Simulation summary

Crystal & Space group & Case & Theory & Remark & Result \\
\hline
Hf6Sb2As & - & (10-10) film, about 13 Å thick (on the ordered crystal's own axes) & HISS & - & density of states within about 0.2 eV of the Fermi level 0.417 states/eV per atom \\
monoclinic InSc$_2$Y$_3$N$_6$ & Cm & O dopant on a N site (next to 2 In, 3 Sc and 1 Y), 1 in 12 & DFT (r2SCAN) & - & computed widest gap near the Fermi level 1.096 eV; computed gap between filled and empty levels 0.000 eV \\
monoclinic TaSrBa$_2$O$_6$ & P2$_1$/c & Na dopant on a Sr site, 1 in 4 & r²SCAN+SOC & doubtful: it includes the strain energy of another functional's geometry & substitution energy 4.60 eV \\
rhombohedral ZrHfSe$_3$ & R$\bar{3}$ & - & DFT (r2SCAN) & - & formation energy -1.51 eV/atom \\
trigonal CdPb$_2$I$_6$ & P$\bar{3}$1m & - & rev-vdW-DF2 & - & lowest optical phonon at the zone centre (negative if imaginary) 13.31 cm⁻¹ \\
tetragonal ZrHf$_4$C$_5$ & I4/m & (110) surface, 15.5 Å film & hybrid DFT (HSE06) & - & computed band gap 0.00 eV \\
triclinic In$_7$As$_2$Sb$_5$ & P1 & S dopant on an As site (site 2 of 2), 1 in 4 & vdW-DF2 & - & computed gap between filled and empty levels 0.000 eV \\
trigonal Nb$_2$C (niobium hemicarbide) & P$\bar{3}$m1 & Mn dopant on a Nb site, 1 in 18 & DFT (r2SCAN) & - & substitution energy 1.27 eV \\
rhombohedral Cu$_2$AgCo$_2$ & R$\bar{3}$m & Mg dopant on an Ag site, 1 in 7 & DFT (r2SCAN) & - & density of states within about 0.4 eV of the Fermi level 0.544 states/eV per atom; spin polarisation near the Fermi level -50.55 %; largest spin moment on one atom 1.950 μB \\
Y4C5 & Pbam & Si substituting for C (site 3 of 3), 1 in 20 & HSEsol & - & density of states within about 0.4 eV of the Fermi level 0.235 states/eV per atom \\
hexagonal MnYC$_2$ & P6$_3$/mmc & (11$\bar{2}$0) surface, 5.0 Å film & DFT (r2SCAN) & doubtful: the cells may differ in a second way, such as a distortion that only some of them made, so their differences needn't come from the stated change & magnetic moment 0.54 μB/atom \\
orthorhombic Ir$_6$Hf$_3$Sc$_2$Y & Immm & - & HSE12s & - & density of states within about 0.4 eV of the Fermi level 0.335 states/eV per atom; energy of mixing from ScHfIr2 and YHfIr2 in the I4/mmm structure 3.909 meV/atom \\
monoclinic ZrHfS$_2$Te$_2$ & P2/m & 2D sheet, 3 layers & r²SCAN+rVV10 & - & mean distance to the nearest neighbour 2.653 Å; height between the outermost atoms 16.81 Å; mean spacing of the layers 6.523 Å \\
U2N2Te & I4/mmm & (101) surface, 7.3 Å film & PBEsol+SOC & - & density of states within about 0.2 eV of the Fermi level 1.742 states/eV per atom; largest spin moment on one atom 1.650 μB; largest orbital moment on one atom, in size 2.533 μB \\
cubic LaO (lanthanum monoxide) & I$\bar{4}$3m & (001) surface, 11.1 Å film & DFT (r2SCAN) & - & density of states within about 0.2 eV of the Fermi level 0.493 states/eV per atom \\
SnZnAu2Sr & #119 & (100) surface plane, 6.6 Å thick film & DFT (LDA) & doubtful: it includes the strain energy of another functional's geometry & surface energy 1.12 J/m2 \\